1. triclinic InScCu₂S₃Te (P1): HSE06 (remark: doubtful: it includes the strain energy of another functional's geometry) E_mix (ref. Cu₂In₂S₃Te and Cu₂Sc₂S₃Te, both C2) 39.27 meV/atom